Computed values

compound  symmetry  functional  result
La2PdSe3  Pnma  r2SCAN+rVV10  b-axis hole effective mass 0.81 m₀; a-axis hole mass mh,a 2.1 m₀; hole effective mass along the c axis 3.0 m₀
VNi6Pt  P-6m2  r2SCAN  g(EF) 1.07 per eV per atom